Simulation summary

With PBEsol, we obtain for shandite-type Ni₃Sn₂S₂ (external pressure of 2.5 GPa) a mean density of states in a window of roughly ±0.2 eV centred on EF of 0.498 states/eV per atom.
Calculations on wurtzite AlN ((0001)-plane biaxial strain: -1.2%) with r2SCAN+D4 yield an E_strain of 4.979 meV per atom and a half-trace of the in-plane stress tensor (compression negative) of -6.285 GPa.
Calculations on ordered AlAs₀.₅Sb₀.₅ (space group P4̄m2) with GW (G0W0 from PBE) yield a theoretical bandgap of 1.39 eV.
With PBE, we obtain for B2 RhAl (space group Pm3̄m) an atomic volume of 13.5 A^3/atom.